DFT-PBE gives NiCu in Cmmm (P = 12 GPa) a maximum first-shell bond length around nickel of 2.882 angstrom and a volume strain εV of -5.842 %. DFT-PBEsol gives Ag2Cu3NiSn2 in Amm2 a maximum first-shell bond length around nickel of 2.969 angstrom. DFT-PBEsol gives VPtNi in Pmmm a maximum first-shell bond length around nickel of 2.766 angstrom. DFT-PBEsol predicts that Co2Ni3Si10 in Immm has a maximum first-shell bond length around nickel of 2.359 angstrom.